First-principles data

According to HISS, the fluorine-on-oxygen substitutional defect in InGaZnO₄ (amorphous, 3 K/ps cooling) (oxygen site, original nearest neighbors: Ga 1.85 Å, Zn 2.03 Å, Zn 2.07 Å, Zn 2.09 Å) (remark: a learned potential made the glass; not checked against measurements; one site in one model) has a reaction energy of filling the O vacancy (negative if favourable) (from ½F2, charge 0 when empty and +1 when filled, Fermi level at the conduction band minimum) of -4.80 eV and a reaction energy of filling the O vacancy (negative if favourable) (from ½F2, charge +2 when empty and +1 when filled, Fermi level at the conduction band minimum) of -5.07 eV. According to HISS, Cl_O in amorphous In-Ga-Zn-O (In:Ga:Zn = 2:1:2) (oxygen site, original nearest neighbors: Ga 1.82 Å, In 2.17 Å, In 2.27 Å, In 2.31 Å) (remark: a learned potential made the glass; not checked against measurements; one site in one model) has a reaction energy of filling the O vacancy (negative if favourable) (from ½Cl2, charge 0 when empty and +1 when filled, Fermi level at the conduction band minimum) of -1.37 eV and a reaction energy of filling the O vacancy (negative if favourable) (from ½Cl2, charge +2 when empty and +1 when filled, Fermi level at the conduction band minimum) of -1.96 eV. According to HSE06 (relaxed in HSE06), chlorine incorporated in place of oxygen in an amorphous In-Ga-O network (In-to-Ga ratio of 1 to 5) (O site, d(O–Ga) = 1.91, 2.06, 2.07 Å and d(O–In) = 2.33 Å in the defect-free cell) (remark: a learned potential made the glass; not checked against measurements; one site in one model; includes a lasting rearrangement of the glass) has a reaction energy of filling the O vacancy (negative if favourable) (from ½Cl2, charge 0 when empty and +1 when filled, Fermi level at the conduction band minimum) of -1.65 eV and a reaction energy of filling the O vacancy (negative if favourable) (from ½Cl2, charge +2 when empty and +1 when filled, Fermi level at the conduction band minimum) of -2.01 eV. According to HSE06 (relaxed in HSE06), F_O in amorphous In-Ga-Zn-O (In:Ga:Zn = 10:1:1) (O site, originally CN = 4 with r(O–In) = 2.15, 2.15, 2.21, 2.21 Å) (remark: a learned potential made the glass; not checked against measurements; one site in one model) has a reaction energy of filling the O vacancy (negative if favourable) (from ½F2, charge 0 when empty and +1 when filled, Fermi level at the conduction band minimum) of -4.51 eV and a reaction energy of filling the O vacancy (negative if favourable) (from ½F2, charge +2 when empty and +1 when filled, Fermi level at the conduction band minimum) of -4.87 eV. According to hybrid DFT (HSE06), nitrogen incorporated in place of oxygen in an amorphous Ga-Zn-O network (Ga-to-Zn ratio of 5 to 1) (at an O site with original Ga–O bond lengths of 1.87, 1.93 and 1.95 Å) (remark: a learned potential made the glass; not checked against measurements, and a related check on crystals missed; one site in one model) has a reaction energy of filling the O vacancy (negative if favourable) (from ½N2, charge 0 when empty and -1 when filled, Fermi level at the conduction band minimum) of -0.85 eV and a reaction energy of filling the O vacancy (negative if favourable) (from ½N2, charge +2 when empty and -1 when filled, Fermi level at the conduction band minimum) of -1.63 eV. According to HSE06 (relaxed in HSE06), F on O's site in amorphous In-Ga-Zn oxide (In:Ga:Zn = 4:1:1) (at an O site originally bonded to Ga at 2.07 Å, In at 2.18 Å, In at 2.19 Å, In at 2.20 Å) (remark: a learned potential made the glass; not checked against measurements; one site in one model) has a reaction energy of filling the O vacancy (negative if favourable) (from ½F2, charge +2 when empty and +1 when filled, Fermi level at the conduction band minimum) of -4.17 eV. At the HISS level, fluorine incorporated in place of oxygen in an amorphous In-Zn-O network (In-to-Zn ratio of 1 to 1) (on O site, pre-defect bond distances to Zn/In/In = 1.95/2.05/2.11 Å) (remark: a learned potential made the glass; not checked against measurements; one site in one model) shows a reaction energy of filling the O vacancy (negative if favourable) (from ½F2, charge 0 when empty and +1 when filled, Fermi level at the conduction band minimum) of -4.52 eV and a reaction energy of filling the O vacancy (negative if favourable) (from ½F2, charge +2 when empty and +1 when filled, Fermi level at the conduction band minimum) of -5.09 eV. According to HISS, F_O in amorphous In-Ga-Zn-O (In:Ga:Zn = 3:1:2) (on O site, pre-defect bond distances to Ga/In/In = 1.90/2.04/2.20 Å) (remark: a learned potential made the glass; not checked against measurements; one site in one model) has a reaction energy of filling the O vacancy (negative if favourable) (from ½F2, charge 0 when empty and +1 when filled, Fermi level at the conduction band minimum) of -4.47 eV and a reaction energy of filling the O vacancy (negative if favourable) (from ½F2, charge +2 when empty and +1 when filled, Fermi level at the conduction band minimum) of -4.69 eV. According to hybrid DFT (HSE06), nitrogen incorporated in place of oxygen in an amorphous In-Ga-O network (In-to-Ga ratio of 1 to 2) (site: O, original bond lengths: O–Ga 1.89 and 2.10 Å, O–In 2.21 and 2.24 Å) (remark: a learned potential made the glass; not checked against measurements, and a related check on crystals missed; one site in one model) has a reaction energy of filling the O vacancy (negative if favourable) (from ½N2, charge 0 when empty and -1 when filled, Fermi level at the conduction band minimum) of -0.19 eV and a reaction energy of filling the O vacancy (negative if favourable) (from ½N2, charge +2 when empty and -1 when filled, Fermi level at the conduction band minimum) of 0.14 eV. According to DFT (r2SCAN), nitrogen incorporated in place of oxygen in an amorphous In-Ga-O network (In-to-Ga ratio of 1 to 1) (oxygen position formerly bound to three gallium atoms at 1.89, 1.92 and 2.20 Å and one indium atom at 2.16 Å) (remark: a learned potential made the glass; not checked against measurements, and a related check on crystals missed; one site in one model) has a reaction energy of filling the O vacancy (negative if favourable) (from ½N2, charge 0 when empty and -1 when filled, Fermi level at the conduction band minimum) of 0.52 eV and a reaction energy of filling the O vacancy (negative if favourable) (from ½N2, charge +2 when empty and -1 when filled, Fermi level at the conduction band minimum) of 1.07 eV. At the DFT (r2SCAN) level, nitrogen incorporated in place of oxygen in an amorphous In-Zn-O network (In-to-Zn ratio of 2 to 1) (oxygen site, original nearest neighbors: Zn 1.98 Å, In 2.12 Å, In 2.12 Å, In 2.59 Å) (remark: a learned potential made the glass; not checked against measurements, and a related check on crystals missed; one site in one model; in a larger cell the conduction band may take its electrons) shows a reaction energy of filling the O vacancy (negative if favourable) (from ½N2, charge 0 when empty and -1 when filled, Fermi level at the conduction band minimum) of 0.05 eV and a reaction energy of filling the O vacancy (negative if favourable) (from ½N2, charge +2 when empty and -1 when filled, Fermi level at the conduction band minimum) of 2.10 eV. According to DD-PBE0, Cl_O in amorphous In-Ga-Zn-O (In:Ga:Zn = 1:1:2) (originally four-coordinate O site, 2.04 Å to In, 2.07 Å to Zn, 2.10 Å to Zn, 2.17 Å to In) (remark: a learned potential made the glass; not checked against measurements; one site in one model; includes a lasting rearrangement of the glass) has a reaction energy of filling the O vacancy (negative if favourable) (from ½Cl2, charge 0 when empty and +1 when filled, Fermi level at the conduction band minimum) of -1.56 eV and a reaction energy of filling the O vacancy (negative if favourable) (from ½Cl2, charge +2 when empty and +1 when filled, Fermi level at the conduction band minimum) of -3.73 eV.